Q: What does HISS give for a Si vacancy near the interface of SiO2 on 4H-SiC(1-100) (1.1 Å into the 4H-SiC from interface 2, at a site bonded to 3 C + 1 O) (remark: one site in one model; includes a wider rearrangement of the stack; its rebonding leaves an atom further out short of a bond; not converged with the cell's size; a broken-symmetry spin state; the same calculation in HSE06 missed its lab check)?
A: The Fermi level above the 4H-SiC VBM at which charge states -2 and -3 have equal formation energy is 3.32 eV.